DFT results

Formula  Case  Theory  Remark  Quadrupole coupling eQVzz/h of ⁷⁵As [MHz]  Field-gradient asymmetry η  Net spin on the atom (in its Voronoi cell) [electrons]  Net s spin on the atom (in its PAW sphere) [electrons]  Net p spin on the atom (in its PAW sphere) [electrons]
GaAs (gallium arsenide)  Ga vacancy defect, charge -1, spin 1, about C3v symmetry, nucleus: As with 4 Ga at 2.45 to 2.47 Å, 4.12 Å from the atom with the most spin, mean of 3 alike  HSE  probably depends on the cell's size  9.28  0.31  0.030  0.001  0.018